DFT results

r²SCAN predicts that the (001) surface of BaPb [Cmcm] (ending in half a plane of BaPb over BaPb) has a surface energy σ of 0.6 J/m^2. r2SCAN+rVV10 predicts that In2 Se5 (101) [#87] (Se-terminated, with In, Se and Se beneath) has a surface energy σ of 0.4 J/m^2. r²SCAN gives Cu2 Ge2 Sr1 (103) [#139] (Cu-terminated, with Ge beneath) a surface energy σ of 0.9 J/m^2. r²SCAN predicts that H6 La1 O6 P3 (010) [#2] (HO-terminated, with H beneath) has a surface energy σ of 0.2 J/m^2. r²SCAN gives C1 V2 (011̄1) [#164] (V-terminated, with C beneath) a surface energy σ of 2.6 J/m^2. r²SCAN gives C1 O7 Si1 Y2 (010) [#2] (terminated by O (out of OC), with C (out of OC) and O beneath) a surface energy σ of 1.1 J/m^2. r²SCAN gives η-Fe₂C (101) (Fe-terminated, with C beneath) a surface energy σ of 1.7 J/m^2. r²SCAN predicts that the (001) surface of Y2RhSi2 [C2/m] (ending in Y over Si) has a surface energy σ of 1.3 J/m^2. r²SCAN predicts that Mg3 S2 Se1 (001) [#71] (terminated by half a layer of MgSe, with S beneath) has a surface energy σ of 0.6 J/m^2. r²SCAN gives the (010) surface of BaSi2O2N2 [Pbcn] (ending in N over Si) a surface energy σ of 1.4 J/m^2. r²SCAN gives the (101) surface of MnP-type PdGe [Pnma] (ending in Ge over Ge and 2 Pd) a surface energy σ of 1.2 J/m^2. r²SCAN gives Mg1 N2 Ti1 (101̄10) [#166] (N-terminated, with MgTi beneath) a surface energy σ of 2.4 J/m^2. r²SCAN gives Ge1 S1 U1 (100) [#129] (terminated by half a layer of Ge1 S1 U1, with Ge1 S1 U1 beneath) a surface energy σ of 1.2 J/m^2. r2SCAN+rVV10 predicts that the (001) surface of K3Ta2S11 [C2/c] (ending in S (out of KS2) over KS (out of KS2) and K) has a surface energy σ of 0.2 J/m^2. r2SCAN+rVV10 gives the (010) surface of Tl4S3 [P21/c] (ending in half a plane of Tl over S) a surface energy σ of 0.4 J/m^2. r2SCAN+rVV10 gives zinc-blende MgSe (110) (MgSe-terminated, with MgSe beneath) a surface energy σ of 0.6 J/m^2.